First-principles data

HSE06 on r2SCAN geometries run on amorphous InGaZnO₄ (a-InGaZnO₄), In atom (with a share of the trapped electrons; neighbours O at 2.15, 2.23, 2.31, 2.31 and 2.34 Å; nearest metal In at 2.81 Å; 2.98 Å from the defect) at interstitial H (charge -1; as a hydroxyl; nearest metals Zn at 2.2 Å, Zn at 2.3 Å, Ga at 2.4 Å, In at 2.7 Å and In at 3.0 Å) (remark: such values missed their lab check, which had only other elements; a learned potential made the glass; it may ionize in a larger cell; metals trap two of the electrons, and in HSE06 such forms are almost never as stable as charge +1; includes a lasting rearrangement of the glass) finished: ¹¹⁵In quadrupole coupling C_Q (eQV_zz/h) = -330 MHz, EFG asymmetry parameter η = 0.33